Calculated properties

Compound, System, Functional, Remark, Result
"As-substituted 4H-SiC (P63mc, 6.25% of C atoms replaced, dopant density 3.0×10²¹ cm⁻³)", "periodic array of neutral dopants, site beside 4 Si (hexagonal), at the undoped r2SCAN lattice, site symmetry 3m, no spin-orbit coupling", LAK on r²SCAN geometries, "not checked against measurements; another form is close in energy, and other methods may prefer it; its carriers are neither clearly free nor bound; the conduction band edge is ill-defined", shift on doping of the fourth-lowest level into which the conduction band edge splits 0.261 eV; spectral weight of the fourth-lowest level into which the conduction band edge splits 21 %
"F adsorbed on clean Cu(110), coverage 16.7 nm⁻²", "removal of one surface atom as CuF(g), 0.72 nm² cell", rev-vdW-DF2//r²SCAN+rVV10, "not checked against measurements; a rebuilt layer, which a real surface needn't reach; an upper bound", "energy cost of removal at the easiest site found, with any ligands abstracted from the surface 3.00 eV"
Ag diffusion along the Σ5 (310)[001] symmetric tilt grain boundary in fcc Au, -, GGA-PBEsol, the same calculation in r2SCAN missed its lab check, segregation energy relative to the most stable site in bulk Au (negative = favourable) -0.02 eV
defect complex of an oxygen vacancy and an added fluorine atom near the a-SiO2/a-InGaZnO4 heterointerface, 3.1 Å into the amorphous InGaZnO4 from interface 2, HISS, one site in one model; not checked against measurements, "energy required to remove the F atom to a free neutral atom at fixed defect charge +1 5.74 eV; energy gain on capture of a free F atom (positive if bound), Fermi level at the a-InGaZnO4 conduction band minimum 5.01 eV"
CF2 adsorbate on a clean bixbyite Y2O3(111) slab, "coverage 0.52 per nm², reacted: split into CO (with O from the surface, on Y) and 2 × F (on Y), 2 C-F bonds opened", ωB97M-V//r²SCAN+rVV10, not checked against measurements; other products may be lower, reactive adsorption energy E_ads vs. gas-phase adsorbate (more negative = stronger binding) -6.05 eV
supported W_4 cluster on bare MgO(100), unreacted with the surface, GGA-PBEsol, the same calculation in r2SCAN+rVV10 missed its lab check; the flat form isn't level, energy of the heaped or upright form less the flat-lying form 0.32 eV
antipolar orthorhombic (Pbca) Hf0.75Zr0.25O2, "stress-free, one quasi-random Hf24Zr8O64 cell", LDA, -, shortest cell edge in the pseudocubic setting 4.958 Å; bpc (apc ≤ bpc ≤ cpc) 5.009 Å; largest of the three pseudocubic cell lengths 5.185 Å
gas-phase reaction CH3N(CH3)CH2CH2NCH2 → CH3N(CH3)CH2CH2 + CH2N, -, a collision-limit estimate on r²SCAN-D4//PBE0-D3(BJ) with Lindemann falloff, not checked against measurements, "log10 of the upper-bound rate coefficient in s⁻¹ (300 °C, 100 Pa N2 buffer gas) -4.6"
Se-site-doped 2H-MoSe2 (P63/mmc) with an atomic ratio As/(Se + As) of 1% (3.2×10²⁰ cm⁻³), "bulk layered crystal, periodic array of neutral dopants, at the undoped r2SCAN+rVV10 lattice, no spin-orbit coupling", LAK on r²SCAN+rVV10 geometries, not checked against measurements, "dopant scattering strength for holes 0.25 eV from the band edge at scattering vector 0.44 Å⁻¹, as rms matrix element times cell volume 130 eV Å³"
"HfCp2Cl2 adsorbed on hydroxylated monoclinic HfO2(-111), with 2.3 terminal OH and 2.3 bridging OH per nm²", "coverage 0.76 per nm², intact", r²SCAN+rVV10, -, deformation energy of the substrate 1.21 eV; deformation energy of the adsorbate 1.65 eV; E_int between the deformed adsorbate and surface -4.48 eV; nonlocal dispersion contribution to the adsorption energy -0.71 eV
amorphous indium zinc oxide with an atomic In:Zn ratio of 1:3, "In atom (bonded to 6 O; to 5 O without the defect; 3.31 Å from the defect) at an O vacancy holding one H (charge -1; as H on metal; the missing O was bonded to 4 Zn; nearest metals Zn at 1.3 Å, Zn at 1.7 Å, Zn at 1.7 Å, Zn at 2.8 Å and In at 3.3 Å)", HSE06 on r²SCAN geometries, "such values missed their lab check, which had only other elements; a learned potential made the glass; it may ionize in a larger cell; metals trap two of the electrons, and in HSE06 such forms are almost never as stable as charge +1; includes a lasting rearrangement of the glass", C_Q(¹¹⁵In) 146 MHz
aqueous Si–N cleavage intermediate of Si(NH2)3-N(CH3)2 (cluster model for SiCN) with HF as the attacking reagent, "3 further explicit waters, etchant at 1 mol/L, associative path; at this point: adduct", B3LYP-D4/C-PCM, -, Si(central)–N(leaving) bond length 2.098 Å; Si–F bond distance (new bond) 1.715 Å; angle between the newly formed bond and the leaving-group bond 179 deg